Simulation summary

* Ti₇Bi in I4/mmm: r²SCAN+rVV10 density 6.24 g/cc, energy relative to competing phases 34 meV per atom, cohesive energy per atom 4.69 eV atom⁻¹, N(EF) 0.82 per eV per atom
* Sc₄Pd₂In₅ in P2/m: r²SCAN density 6.84 g/cc, energy relative to competing phases 34 meV per atom, cohesive energy per atom 3.96 eV atom⁻¹, N(EF) 0.58 per eV per atom
* chalcopyrite BeSiAs₂: r²SCAN+rVV10 density 4.13 g/cc, energy relative to competing phases -118 meV per atom, cohesive energy per atom 4.00 eV atom⁻¹
* PrScO₃ in Pnma: r²SCAN density 5.92 g/cc, energy relative to competing phases -59 meV per atom [lab value: density = 5.965 g/cm³ (perovskite, from unit-cell volume)]
* Hf₂Bi in C2/m: r²SCAN+rVV10 density 13.53 g/cc, energy relative to competing phases -26 meV per atom, cohesive energy per atom 5.57 eV atom⁻¹, N(EF) 0.39 per eV per atom
* Ba₂NbO(PO₄)₂F in P1: r²SCAN density 3.83 g/cc, energy relative to competing phases 26 meV per atom, cohesive energy per atom 5.93 eV atom⁻¹
* CeFeB₄ in Pbam: r²SCAN density 6.55 g/cc, energy relative to competing phases 47 meV per atom, cohesive energy per atom 6.07 eV atom⁻¹, N(EF) 0.48 per eV per atom
* Be8Si8Sb15Te in C2: HSEsol density 4.90 g/cc, energy relative to competing phases 81 meV per atom
* LiTa₃O₈ in C2/c: r²SCAN+rVV10 density 8.29 g/cc, energy relative to competing phases -9 meV per atom, cohesive energy per atom 7.20 eV atom⁻¹
* Hg₄MnGa₂Te₈ in I4̄m2: r²SCAN+rVV10 density 6.85 g/cc, energy relative to competing phases 12 meV per atom, cohesive energy per atom 2.46 eV atom⁻¹
* Ga2SbP in I-42d: r²SCAN+rVV10 density 5.08 g/cc, energy relative to competing phases 35 meV per atom, cohesive energy per atom 3.42 eV atom⁻¹
* CaAl2Si2-type BaMg₂As₂: r²SCAN+rVV10 density 4.17 g/cc, energy relative to competing phases -127 meV per atom, cohesive energy per atom 3.55 eV atom⁻¹
* AgGe₃Te₄ in Pm: r²SCAN density 6.55 g/cc, energy relative to competing phases 50 meV per atom, cohesive energy per atom 2.97 eV atom⁻¹, N(EF) 0.36 per eV per atom
* BeSnAsP in Cc: r²SCAN density 4.61 g/cc, energy relative to competing phases 5 meV per atom, cohesive energy per atom 3.60 eV atom⁻¹
* RbSr2Nb3O10 in P4/mmm: r²SCAN density 4.93 g/cc, energy relative to competing phases -5 meV per atom, cohesive energy per atom 6.31 eV atom⁻¹
* AlTa₂O₆ in P4₂/mnm: r²SCAN density 8.36 g/cc, energy relative to competing phases 34 meV per atom, cohesive energy per atom 7.13 eV atom⁻¹
* PuAu₃ in Cmcm: r²SCAN density 16.36 g/cc, energy relative to competing phases 13 meV per atom, cohesive energy per atom 3.91 eV atom⁻¹, N(EF) 0.62 per eV per atom
* Cu₃₂Cd₁₅PtO₆₄ in C2: r²SCAN+U density 6.89 g/cc, energy relative to competing phases 23 meV per atom
* GaTiTaO6 in P42nm: r²SCAN+rVV10 density 6.86 g/cc, energy relative to competing phases 24 meV per atom, cohesive energy per atom 6.64 eV atom⁻¹
* Zr₅O₂ in C2/c: r²SCAN density 6.77 g/cc, energy relative to competing phases 6 meV per atom, cohesive energy per atom 6.58 eV atom⁻¹, N(EF) 0.34 per eV per atom
* Hf₁₆Mo₁₆C₃₁ in R3m, NM calculation: r²SCAN density 10.83 g/cc, cohesive energy per atom 7.29 eV atom⁻¹, N(EF) 0.251 per eV per atom
* Si₂(CN₂)N₂ in Aea2: r²SCAN+rVV10 density 2.25 g/cc, energy relative to competing phases 101 meV per atom, cohesive energy per atom 6.02 eV atom⁻¹
* Sc₄Pd₃In in R3̄m: r²SCAN density 6.72 g/cc, energy relative to competing phases 30 meV per atom, cohesive energy per atom 4.65 eV atom⁻¹, N(EF) 0.51 per eV per atom
* Y6Bi17CrO36 in P1: r²SCAN density 7.69 g/cc, energy relative to competing phases 94 meV per atom, cohesive energy per atom 4.72 eV atom⁻¹